Simulation summary

Rb2NiCl5 [I4mm], strontium-on-rubidium substitution (Sr_Rb), 1-in-8 replacement
functional: r²SCAN
cell parameter a: 7.110 Å
unit-cell parameter c: 9.201 Å
avg. dopant–NN distance (10 neighbors): 3.217 Å
relative change in mean atomic volume: -1.561 %

Co3Al4 [R3m]
functional: GGA-PBEsol
cell parameter a: 2.702 Å
unit-cell parameter c: 42.65 Å

Ti2Cr2GaS8 [Imm2]
functional: r²SCAN
cell parameter a: 7.022 Å
b lattice parameter: 7.088 Å
unit-cell parameter c: 9.857 Å

GaAl2N2P [P1]
functional: r²SCAN
cell parameter a: 3.368 Å
b lattice parameter: 5.515 Å
unit-cell parameter c: 8.978 Å

PtNi6AgAl8 [Cmmm]
functional: r²SCAN
cell parameter a: 5.803 Å
b lattice parameter: 24.25 Å
unit-cell parameter c: 2.863 Å

ZrTi3Zn8 [P3m1], Cu substituting for Zn (site 1 of 4), 1 in 24
functional: r²SCAN
cell parameter a: 5.069 Å
unit-cell parameter c: 8.184 Å
avg. dopant–NN distance (6 neighbors): 2.483 Å
relative change in mean atomic volume: -0.418 %

MgLaCu2Al [I-4m2], Sr substituting for La, 1 in 5
functional: r²SCAN
cell parameter a: 4.201 Å
unit-cell parameter c: 11.26 Å
avg. dopant–NN distance (16 neighbors): 3.383 Å
relative change in mean atomic volume: 0.459 %

WFePt2 [P4/mmm], hafnium-on-tungsten substitution (Hf_W), 1-in-8 replacement
functional: GGA-PBEsol
cell parameter a: 2.731 Å
unit-cell parameter c: 7.717 Å
avg. dopant–NN distance (12 neighbors): 2.793 Å
relative change in mean atomic volume: 0.741 %

stannite Cu2ZnSiTe4 [I-42m], As substituting for Si, 1 in 4
functional: r²SCAN
cell parameter a: 6.001 Å
unit-cell parameter c: 11.95 Å
avg. dopant–NN distance (4 neighbors): 2.729 Å
relative change in mean atomic volume: 1.204 %

Ru2Al3 [I4/mmm], Mn substituting for Al (next to 6 Al and 8 Ru), 1 in 15
functional: r²SCAN
cell parameter a: 3.076 Å
unit-cell parameter c: 14.29 Å
avg. dopant–NN distance (14 neighbors): 2.783 Å
relative change in mean atomic volume: 0.050 %

SnGeS4 [I-4]
functional: GGA-PBEsol
cell parameter a: 5.692 Å
unit-cell parameter c: 9.419 Å
volumetric mass density: 3.478 g/cm^3
mean nearest-neighbour (NN) spacing: 2.262 Å
average distance from S to its 2 nearest neighbors: 2.324 Å

HfGeS [P4/nmm], aluminum-on-germanium substitution (Al_Ge), 1-in-8 replacement
functional: r²SCAN
cell parameter a: 3.608 Å
unit-cell parameter c: 7.999 Å
avg. dopant–NN distance (8 neighbors): 2.689 Å
relative change in mean atomic volume: -0.066 %

YRuAl11 [C2/m]
functional: r²SCAN
cell parameter a: 5.197 Å
b lattice parameter: 12.61 Å
unit-cell parameter c: 7.035 Å

AuGa2Se4 [P-42m]
functional: r²SCAN
cell parameter a: 5.334 Å
unit-cell parameter c: 6.162 Å

Mg15Sb [P-6m2]
functional: r²SCAN
cell parameter a: 6.381 Å
unit-cell parameter c: 10.26 Å

BaLaPd2Ga2 [P-3m1]
functional: r²SCAN
cell parameter a: 4.486 Å
unit-cell parameter c: 8.618 Å